Computed values

compound  case  method  remark  shortest bond length Ge-Cl [Å]  longest bond length Ge-Cl [Å]  shortest bond length Ge-O (to the surface) [Å]  longest bond length Ge-O (to the surface) [Å]  height above the adsorbate-free surface's top heavy atom [Å]
amorphous HfO$_{2}$ surface at a coverage of 6.7 OH per nm²  Ge atom (bonded to 4 Cl, and to 2 O of the surface) of intact adsorbed GeCl4, surface concentration Γ = 0.84 nm⁻²  r2SCAN+rVV10  one small patch, and a learned potential made the glass; at best metastable, as a reacted form is lower  2.22  2.38  1.92  1.95  0.2